Computed values

DFT-LDA predicts that body-centered cubic Sr has a density of states within about 0.2 eV of the Fermi level of 1.072 states/eV per atom.
GGA-PBE gives a (001)-oriented surface of face-centered cubic Pt (6.0 Å film) a density of states within about 0.2 eV of the Fermi level of 1.911 states/eV per atom.
GGA-PBEsol predicts that a (001)-oriented surface of alpha-Ti$_3$O$_5$ (14.9 Å film) has a density of states within about 0.2 eV of the Fermi level of 0.504 states/eV per atom and a largest spin moment on one atom of 0.000 μB.
r2SCAN meta-GGA predicts that a (11$\bar{2}$0)-oriented surface of WVCN (space group R3m) (9.1 Å film) has a density of states within about 0.2 eV of the Fermi level of 0.567 states/eV per atom.
GGA-PBEsol gives a (110)-oriented surface of full-Heusler SnCo$_2$V (6.3 Å film) a density of states within about 0.2 eV of the Fermi level of 1.177 states/eV per atom, a spin polarisation near the Fermi level of 27.07 % and a largest spin moment on one atom of 0.551 μB.
GGA-PBE gives the (010) surface of W2Mo (space group Cmmm) (9.5 Å film) a density of states within about 0.2 eV of the Fermi level of 1.004 states/eV per atom.
DFT-LDA gives SbP$_2$ (space group P2$_1$/m) a density of states within about 0.2 eV of the Fermi level of 0.392 states/eV per atom.
GGA-PBEsol predicts that the (100) surface of TlInBi2 (space group Pmma) (7.2 Å film) (remark: doubtful) has a density of states within about 0.2 eV of the Fermi level of 0.599 states/eV per atom.
GGA-PBE gives WNb$_2$CN$_2$ (space group P3m1) a density of states within about 0.2 eV of the Fermi level of 0.187 states/eV per atom.
GGA-PBE gives a (110)-oriented surface of Zn$_2$ZrHf (space group P4mm) (8.7 Å film) a density of states within about 0.2 eV of the Fermi level of 0.875 states/eV per atom.
GGA-PBEsol predicts that a (100) film of Ag3Sn (about 7 Å thick) has a density of states within about 0.2 eV of the Fermi level of 0.324 states/eV per atom.
GGA-PBEsol predicts that a (100)-oriented surface of GaNi$_2$As (space group Pmn2$_1$) (5.1 Å film) has a density of states within about 0.2 eV of the Fermi level of 0.659 states/eV per atom.
GGA-PBE predicts that the (110) surface of TaWO4 (space group I41md) (7.4 Å film) has a density of states within about 0.2 eV of the Fermi level of 0.221 states/eV per atom.
GGA-PBE predicts that WRh3 (space group P63/mmc) has a density of states within about 0.2 eV of the Fermi level of 0.787 states/eV per atom.
rev-vdW-DF2 gives a (100)-oriented surface of AlIn$_6$ (space group C2/m) (17.5 Å film) a density of states within about 0.2 eV of the Fermi level of 0.490 states/eV per atom.
r2SCAN meta-GGA gives a (11$\bar{2}$0)-oriented surface of In$_2$PAs (space group R$\bar{3}$m) (5.9 Å film) a density of states within about 0.2 eV of the Fermi level of 0.700 states/eV per atom.